DFT results

1. gaseous VH3, name: vanadium trihydride: ωB97X-D3(BJ) vanadium–hydrogen distance (centre to ligand) 1.673 Å, H–V–H angle 120 deg
2. gaseous VH⁻, quartet, anion of: vanadium monohydride: ωB97X-D3(BJ) V–H interatomic distance 1.776 Å